First-principles data

Calculations on Cd_{Ga} (next to 1 In and 3 Se) in trigonal ordered In₀.₅Ga₀.₅Se₀.₇₅Te₀.₂₅ (P3m1) (substitution level 1/8) with r2SCAN+D3(BJ) (remark: doubtful: the moment doesn't fit the electron count, so bands are partly filled on this k-mesh) yield a net spin magnetic moment per cell of 0.555 μB and a largest local spin magnetic moment μ_spin of 0.029 μB.
With PET-OMat-S+D3(BJ) (machine-learned potential), we obtain for the (10-10) surface of layered hexagonal AlN (P63/mmc) (14.3 Å film) a surface energy of 2.33 J/m².